Simulation summary

| Crystal | Symmetry | System | Functional | Remark | Result | lab value |
|---|---|---|---|---|---|---|
| bismuth magnesium selenide Bi$_{2}$MgSe$_{4}$ | R$\bar{3}$m, no. 166 | Sn on the Bi site | DD-RSH-CAM | further charges may be stable | (-1/+1) charge transition level above the VBM 0.49 eV; (-1/+1) charge transition level below the CBM 0.72 eV | - |
| terbium tin germanide TbSnGe | Cmcm, no. 63 | neutral Ge vacancy defect, Ge-rich | r2SCAN | ends as Sn on Ge's site, 4.9 Å from a vacancy of Sn | ΔE$_{f}$ 1.25 eV | - |
| SbB$_{3}$O$_{6}$ | C2, no. 5 | at 600 K | r2SCAN | - | percentage share of four-phonon interactions in the scattering of heat-conducting phonons 11; tunnelling contribution as a percentage of thermal conductivity 13 | - |
| Fe2P2O7 | P-1 | - | r2SCAN+U | - | mean-field ordering temperature 21 K | - |
| manganese chromium oxide MnCr$_{2}$O$_{4}$ | Fd$\bar{3}$m, no. 227 | - | r2SCAN | - | paramagnetic Curie temperature θ$_{p}$ -243 K | Curie-Weiss temperature -270 K (spinel) |
| tin oxide Sn$_{3}$O$_{4}$ | P4$_{2}$/mbc, no. 135 | - | r2SCAN with spin–orbit coupling | - | intrinsic σ/τ at 900 K 8.5e-05 ×10¹⁸ per Ω m s | - |
| Ni2AuTe3 | #164 | 197Au nuclear gamma resonance (NGR) spectrum | r2SCAN | - | Au quadrupole splitting -0.57 mm/s; electric field gradient V$_{zz}$ at Au -5.35 ×10²¹ V/m²; gold electric field gradient (EFG) asymmetry parameter 0.00 | - |
| VOs | Pm-3m | - | r2SCAN | - | spin wave stiffness parameter D$_{sw}$ 1670 meV Å²; exchange stiffness constant 18 pJ/m | - |
| VOTe | Pmmn | - | r2SCAN | - | paramagnetic Curie temperature θ$_{p}$ 201 K | - |
| intermetallic Sc$_{5}$IrGa$_{4}$ | P4/mmm, no. 123 | Ir-193 Moessbauer spectrometry | r2SCAN | - | Ir quadrupole splitting -1.02 mm/s; electric field gradient V$_{zz}$ at Ir -6.59 ×10²¹ V/m²; iridium electric field gradient (EFG) asymmetry parameter 0.00 | - |
| lithium gold indium telluride LiAuIn$_{2}$Te$_{4}$ | I$\bar{4}$2m, no. 121 | - | r2SCAN+rVV10 | - | Au NQCC (absolute value) 33.2 MHz; position of the highest-frequency peak in the gold NQR spectrum 16.6 MHz | - |
| bismuth iron oxide BiFeO$_{4}$ | Cmmm, no. 65 | - | r2SCAN with spin–orbit coupling | - | Fe orbital moment for magnetization along [1 −0.07 0] 0.016 Bohr magnetons; orbital moment of Fe for c-axis magnetisation 0.015 Bohr magnetons | - |
| Cu3FeS4 | I-42m | - | r2SCAN with spin–orbit coupling | - | orbital moment of Fe for c-axis magnetisation 0.036 Bohr magnetons; orbital moment per Fe atom (M ∥ a) 0.036 Bohr magnetons | - |
| cubic MgS(100) covered by cubic ZnAl$_{2}$O$_{4}$(100) | - | - | r2SCAN+rVV10 with HSE06 band edges | this method missed its lab check | conduction band discontinuity ΔE$_{c}$ (positive if higher in ZnAl$_{2}$O$_{4}$) 0.16 eV | - |
| BiCuOSe | P4/nmm | F on O's site, in the growth that favours it most | r2SCAN with HSE06 band edges | - | defect formation energy at mid-gap 0.75 eV | - |
| sodium bismuth fluoride Na$_{2}$BiF$_{6}$ | P4$_{2}$/mnm, no. 136 | - | r2SCAN | - | total magnetic moment per atom 0.00 μB per atom | - |
| Li2DyNpO6 | R-3 | - | r2SCAN | 4f levels left out | energy of formation including the spin-orbit interaction -2.922 eV/atom | - |
| intermetallic TiFeRhPt | I$\bar{4}$m2, no. 119 | - | r2SCAN with spin–orbit coupling | - | orbital moment per Rh atom (M ∥ a) 0.020 Bohr magnetons; orbital moment per Pt atom (M ∥ a) 0.036 Bohr magnetons | - |
| ordered Ta$_{2.5}$Nb$_{0.5}$Ir | P$\bar{4}$m2, no. 115 | - | r2SCAN | - | Ir NQCC (absolute value) 41.2 MHz; position of the highest-frequency peak in the iridium NQR spectrum 22.4 MHz | - |
| BaIrAuBi2 | P21/m | 193Ir Mössbauer spectrum | r2SCAN+rVV10 | - | Ir quadrupole splitting -0.98 mm/s; electric field gradient V$_{zz}$ at Ir -6.27 ×10²¹ V/m²; iridium electric field gradient (EFG) asymmetry parameter 0.26 | - |
| potassium copper palladium bromide K$_{2}$Cu$_{2}$PdBr$_{6}$ | C2/m, no. 12 | - | r2SCAN+rVV10 shifted to the HSE06 gap | - | α$_{dir}$(589 nm) 16 per μm | - |
| VPd9Cu2 | P4/mmm | - | r2SCAN with spin–orbit coupling | - | orbital moment of V for c-axis magnetisation 0.015 Bohr magnetons; orbital moment per V atom (M ∥ a) 0.025 Bohr magnetons | - |
| calcium iron silicide CaFeSi | Cmme, no. 67 | - | r2SCAN+rVV10 | - | silicon electric field gradient (EFG) asymmetry parameter 0.63 | - |
| Al$_{17}$O$_{21}$N$_{3}$ | P1, no. 1 | C on the N site, site 1a at 0.48 0.24 0.51, in the growth that favours it most | r2SCAN with HSE06 band edges | - | E$_{form}$ at the VBM (q = +3) -0.63 eV; E$_{form}$ at the VBM (q = +2) -0.48 eV | - |